{"formula": "a-InGaZnO4 (low density, 4.75 g/cc)", "case": "O atom (bonded to 2 In and 1 Zn; 3.13 Å from the defect) at an O vacancy holding one H (charge -1; as H on metal; the missing O was bonded to 2 In and 1 Zn; nearest metals In at 1.4 Å, In at 2.4 Å, Zn at 2.6 Å, Ga at 3.1 Å and In at 3.7 Å)", "xc": "HSE06 on r²SCAN geometries", "remark": "such values missed their lab check; a learned potential made the glass; metals trap two of the electrons, and in HSE06 such forms are almost never as stable as charge +1", "electric quadrupole coupling constant C_Q of the O-17 nucleus [MHz]": 4.56}